Computed values

Sc5SiTe5 in P-1, Se substituting for Te (site 3 of 3), 1 in 15 by r2SCAN+SOC => density of states within about 0.4 eV of the Fermi level 0.303 states/eV per atom
LaCoO₃ in No. 62 by PBEsol (remark: doubtful: the average over energy may be far from the value at the Fermi level itself, and can even change the other way) => density of states within about 0.4 eV of the Fermi level 0.691 states/eV per atom
hexagonal Sb₂Te, Te-site Se (Se_Te) (6-fold site), 1 out of 12 by LDA (remark: doubtful) => density of states within about 0.4 eV of the Fermi level 0.151 states/eV per atom
ScNi2Pt2Au in Imm2 by BEEF-vdW => density of states within about 0.4 eV of the Fermi level 0.845 states/eV per atom